When Pnma CaTiO3(010) on I-4 ZnGa2S4(100) is calculated with r2SCAN+rVV10, the W_sep is 0.346 J/m2, the minimum atom–atom distance between film and substrate is 2.85 Å and the interface dipole Δ is -0.527 eV. When the Fm-3m Pt(111)/P42/mbc SeO2(100) interface is calculated with r2SCAN+rVV10 (remark: this method failed a lab check: work of separation), the W_sep is 0.459 J/m2. When the P-3m1 HfS2(0001)/Ia-3 Dy2O3(110) interface is calculated with r2SCAN+rVV10, the W_sep is 0.463 J/m2, the minimum atom–atom distance between film and substrate is 2.81 Å and the interface dipole Δ is 0.682 eV. We ran r2SCAN+rVV10 on the Pm-3m ErMg(111)/P42/mnm TiO2(101) interface, fit 2 (remark: this method failed a lab check: work of separation) and found that its W_sep is 2.67 J/m2. We ran r2SCAN+rVV10 on Fm-3m YP(100) on F-43m CdTe(100) (remark: this method failed a lab check: work of separation) and found that its W_sep is 0.614 J/m2. We ran r2SCAN+rVV10 on the I4/mmm In(101)/P63/mmc V2GaC(10-10) interface, fit 3 and found that its W_sep is 1.57 J/m2, its minimum atom–atom distance between film and substrate is 2.41 Å and its ΔΦ (In relative to V2GaC) is -0.387 eV. When the Pm-3m ScPt(110)/Fd-3m CoCr2O4(110) interface is calculated with r2SCAN+rVV10 (remark: this method failed a lab check: work of separation), the W_sep is 3.02 J/m2. When the R-3m RbSmS2(10-11)/R-3m SrCN2(01-12) interface, fit 2 is calculated with r2SCAN+rVV10, the W_sep is 0.449 J/m2, the minimum atom–atom distance between film and substrate is 2.45 Å and the interface dipole Δ is -0.119 eV. When the Pnnm InS(100)/Cmcm Ta3N5(001) interface is calculated with r2SCAN+rVV10, the W_sep is 0.404 J/m2, the minimum atom–atom distance between film and substrate is 2.61 Å and the interface dipole Δ is 0.380 eV. When the C2/m Pt3Si(10-1)/Fd-3m La2Hf2O7(110) interface is calculated with r2SCAN+rVV10 (remark: this method failed a lab check: work of separation), the W_sep is 1.38 J/m2. When the R-3c Ga2O3(10-11)/R-3m BaGeF6(01-12) interface is calculated with r2SCAN+rVV10, the W_sep is 0.648 J/m2, the minimum atom–atom distance between film and substrate is 1.97 Å and the interface dipole Δ is 0.763 eV. We ran r2SCAN+rVV10 on Pa-3 MgSe2(100) on Fm-3m LiF(100) and found that its W_sep is 0.197 J/m2, its minimum atom–atom distance between film and substrate is 2.03 Å and its interface dipole Δ is 1.82 eV. When the I4/m Zr5Te4(100)/Cmcm Y3Ge4(001) interface is calculated with r2SCAN+rVV10, the W_sep is 0.989 J/m2, the minimum atom–atom distance between film and substrate is 2.71 Å and the ΔΦ (Zr5Te4 relative to Y3Ge4) is 0.632 eV. We ran r2SCAN+rVV10 on the Cmce BaB2Se6(001)/Pnma GeSe(001) interface and found that its W_sep is 0.241 J/m2, its minimum atom–atom distance between film and substrate is 2.73 Å and its interface dipole Δ is 0.0982 eV. When the Im-3m Ta(110)/P-3m1 CaMg2As2(0001) interface, fit 3 is calculated with r2SCAN+rVV10 (remark: this method failed a lab check: work of separation), the W_sep is 1.65 J/m2. When the Fm-3m Pt(110)/I-42d CuGaSe2(110) interface is calculated with r2SCAN+rVV10 (remark: this method failed a lab check: work of separation), the W_sep is 2.28 J/m2.